Within EAM (force field), L12 TiCo3 [Pm-3m] (remark: without LO-TO splitting) is found to have a highest-frequency Γ mode without LO–TO splitting of 328 1/cm.
tetragonal NiFe2ZnN [P4/mmm] was studied in DFT-r2SCAN (remark: without LO-TO splitting), where its highest-frequency Γ mode without LO–TO splitting equals 683 1/cm.